According to B2GP-PLYP-D3(BJ)//ωB97X-D3(BJ), the gas-phase reaction e + AlH3(OH2) → H2O⁺ + AlH3 + 2e (remark: not checked against measurements) has an E_th (thermochemical, 0 K) of 13.21 eV.

At the r2SCAN-D4//ωB97X-D3(BJ) level, the reaction ScF2(g) + e⁻ → ScF⁻(g) + F(g) (remark: not checked against measurements) shows an E_th (thermochemical, 0 K) of 5.81 eV.

At the B2GP-PLYP-D3(BJ)//ωB97X-D3(BJ) level, the RhH⁻ + CO⁺ ion-pair channel of gas-phase RhH(CO) under electron impact (remark: not checked against measurements; spin-contaminated) shows an E_th (thermochemical, 0 K) of 15.72 eV.

According to r2SCAN-D4//ωB97X-D3(BJ), the gas-phase dissociative electron attachment e⁻ + SiMe(OMe) → SiMe + OCH3⁻ (remark: not checked against measurements) has an E_th (thermochemical, 0 K) of 3.07 eV.

At the CCSD(T)//ωB97X-D3(BJ) level, dissociative electron ionisation of an isolated CrO2I2 molecule into CrO2I⁺, atomic iodine and 2 outgoing electrons (remark: not checked against measurements; some of this molecule's thresholds have a large triples correction; includes a large, rough spin-orbit shift; a ground state's spin is unsure) shows an E_th (thermochemical, 0 K) of 12.19 eV.

According to B2GP-PLYP-D3(BJ)//ωB97X-D3(BJ), dissociative electron capture by gaseous SeBr4 to give SeBr3 + Br⁻ (remark: not checked against measurements) has an E_th (thermochemical, 0 K) of -1.99 eV.

At the PBE0-D3(BJ)//ωB97X-D3(BJ) level, the gas-phase dissociative ionization e⁻ + SiMe3(SH) → SiMe3 + SH⁺ + 2 e⁻ (remark: not checked against measurements) shows an E_th (thermochemical, 0 K) of 14.30 eV.

According to ωB97M-V//ωB97X-D3(BJ), dissociative electron ionisation of an isolated MoO(OH)2 molecule into Mo(OH)2⁺, atomic oxygen and 2 outgoing electrons (remark: not checked against measurements; a ground state's spin is unsure) has an E_th (thermochemical, 0 K) of 13.69 eV.

According to PBE0-D3(BJ)//ωB97X-D3(BJ), the gas-phase dissociative electron attachment e⁻ + HfCp2F2 → HfCpF2 + Cp⁻ (remark: not checked against measurements) has an E_th (thermochemical, 0 K) of 2.13 eV.

According to ωB97M-V//ωB97X-D3(BJ), the gas-phase dissociative electron attachment e⁻ + GeH3(NHMe) → GeH3 + NHMe⁻ (remark: not checked against measurements) has an E_th (thermochemical, 0 K) of 2.84 eV.

At the B2GP-PLYP-D3(BJ)//ωB97X-D3(BJ) level, the gas-phase dissociative electron attachment e⁻ + SiMe2(OH)2 → SiMe(OH)2⁻ + CH3 (remark: not checked against measurements) shows an E_th (thermochemical, 0 K) of 2.99 eV.

At the r2SCAN-D4//ωB97X-D3(BJ) level, the gas-phase ion-pair dissociation e⁻ + SO2Cl → SOCl⁺ + O⁻ + e⁻ (remark: not checked against measurements) shows an E_th (thermochemical, 0 K) of 11.96 eV.

At the CCSD(T)//ωB97X-D3(BJ) level, the gas-phase electron-impact dissociative ionization FeS + e⁻ → S⁺ + Fe + 2e⁻ (remark: not checked against measurements) shows an E_th (thermochemical, 0 K) of 13.30 eV.

At the PBE0-D3(BJ)//ωB97X-D3(BJ) level, the gas-phase dissociative ionization e⁻ + TiCpCl → TiCp⁺ + Cl + 2 e⁻ (remark: not checked against measurements) shows an E_th (thermochemical, 0 K) of 10.94 eV.

According to ωB97M-V//ωB97X-D3(BJ), the gas-phase dissociative ionization e⁻ + GeH3Br → GeH2Br⁺ + H + 2 e⁻ (remark: not checked against measurements) has an E_th (thermochemical, 0 K) of 11.29 eV.

According to PBE0-D3(BJ)//ωB97X-D3(BJ), the electron-induced loss of a singly charged fluorine cation from gas-phase CrO2F leaving neutral CrO2 and 2 free electrons (remark: not checked against measurements; the double hybrid and the other functionals disagree) has an E_th (thermochemical, 0 K) of 22.17 eV.